Q: What does PBEsol give for Co2Cu3Al2 (space group R3m) (+1% biaxial strain in the (0001) plane)?
A: The magnetic moment per atom is 0.4 μ_B/atom.

Task: estimate the PBE+U result for Rb2EuZn7 (space group Cmcm).
Answer: magnetic moment per atom 0.0 μ_B/atom

Task: estimate the r2SCAN result for MnFeCoPd (space group P4mm).
Answer: magnetic moment per atom 2.1 μ_B/atom

Task: estimate the LDA result for RuCo5 (space group P2/m).
Answer: magnetic moment per atom 1.2 μ_B/atom

Task: estimate the LDA result for Cu2MnGaSe4 (space group I-4) (+1% uniaxial strain along [001]).
Answer: magnetic moment per atom 0.5 μ_B/atom

Task: estimate the PW91 result for MnFeNi6 (space group P4/mmm).
Answer: magnetic moment per atom 1.2 μ_B/atom

Task: estimate the PBEsol result for a freestanding sheet of MnNiCl4 (on the lattice of CdNiCl4).
Answer: magnetic moment per atom 1.2 μ_B/atom

Task: estimate the LDA result for Co2RhNiP2 (space group P-62m).
Answer: magnetic moment per atom 0.0 μ_B/atom

Task: estimate the r²SCAN+rVV10 result for B2 MnHg.
Answer: magnetic moment per atom 0.0 μ_B/atom

Task: estimate the PW91 result for TiNbO4 (space group I-4m2) (-0.8% biaxial strain in the (001) plane).
Answer: magnetic moment per atom 0.1 μ_B/atom

Task: estimate the PBE result for Gd2O2Te (space group I4/mmm).
Answer: magnetic moment per atom 2.8 μ_B/atom

Task: estimate the rev-vdW-DF2 result for MgP2TiTe6 (space group C2) (remark: not the ground state).
Answer: magnetic moment per atom 0.0 μ_B/atom

Task: estimate the mBJ result for Cu2SnGeO6 (space group R3).
Answer: magnetic moment per atom 0.2 μ_B/atom

Q: What does PBE give for ordered Cd0.5Zn0.5MnSe2 (space group Pm) (+1.5% biaxial strain in the (100) plane)?
A: The magnetic moment per atom is 0.0 μ_B/atom.

Task: estimate the r2SCAN result for MoNbTi2O8 (space group C2/m).
Answer: magnetic moment per atom 0.2 μ_B/atom

Task: estimate the PBE result for ZrCr2Nb2N5 (space group Imm2) (remark: not the ground state).
Answer: magnetic moment per atom 0.5 μ_B/atom